Computed values

Compound	Symmetry	Method	Result
Tl4SnSBr4	No. 6	r2SCAN+rVV10	E_form -0.79 eV atom⁻¹
Ba2CrMoO6	No. 186	r2SCAN meta-GGA	E_form -2.72 eV atom⁻¹
Ba2FeVO5	No. 107	r2SCAN+U	largest site-resolved magnetic moment 3.66 μ_B; saturation magnetic polarisation Js 0.27 T; absolute value of the spin polarization at EF 100 %
TlSBr7	No. 160	r2SCAN+rVV10	E_form -0.19 eV atom⁻¹
dipotassium tetrachlorocobaltate (K2CoCl4)	No. 11	r2SCAN meta-GGA	largest site-resolved magnetic moment 2.48 μ_B; saturation magnetic polarisation Js 0.00 T; energetic preference for ferromagnetism over the lowest-lying alternative ordering 0.0 meV per magnetic atom
ScVFe4Si4	No. 26	r2SCAN meta-GGA	largest site-resolved magnetic moment 2.20 μ_B; saturation magnetic polarisation Js 0.00 T; absolute value of the spin polarization at EF 0.0 %; energetic preference for ferromagnetism over the lowest-lying alternative ordering -57 meV per magnetic atom
Na2LiNiH6	No. 225	DFT (PBE)	magnetic moment 0.00 μB per atom
BaBe2GaP3	No. 131	HSE06 hybrid DFT	calculated smallest direct gap 0.49 eV
Cu3Te	No. 166	rev-vdW-DF2	volume 16.7 A^3/atom
NaLaVO4	No. 129	r2SCAN+U	largest site-resolved magnetic moment 0.70 μ_B; saturation magnetic polarisation Js 0.00 T; energetic preference for ferromagnetism over the lowest-lying alternative ordering -35 meV per magnetic atom
LuRhSn	No. 189	DFT (PBE)	density 10.73 g/cc; energy above the convex hull of competing phases -93 meV per atom; cohesive energy of the solid 5.21 eV atom⁻¹; density of states at the Fermi energy 0.61 per eV per atom
Rb4Cr2I7Br2	Pm	r2SCAN+U	volume 44.5 A^3/atom